Calculated properties

* In$_4$GaB$_3$Sb$_8$ [No. 156]: DFT-LDA enthalpy of mixing ΔH$_{mix}$ from the P3m1 end members InBSb$_2$ and InGaSb$_2$ 0.452 meV per atom